amorphous SiO2 with 4.1 OH per nm², reaction [C4H10O2Si]H* + MoCl5 → [C4H10O2Si]MoCl4* + HCl at a full inhibitor layer of butyltrihydroxysilane (bound by Si(nBu)(OH)3 + H* → SiC4H11O2* + H2O; 2.8 per nm²), less one molecule per cell,, 1.45 nm² cell
functional: r2SCAN+rVV10
remark: an unconfirmed saddle; one patch of a glass that a learned potential made; the slab has a lower form
transition-state Bader charge of the reacting O atom: -1.33 e
transition-state Bader charge of the reacting H atom: 0.52 e
transition-state Bader charge of the reacting Mo atom: 2.20 e
transition-state Bader charge of the reacting Cl atom: -0.49 e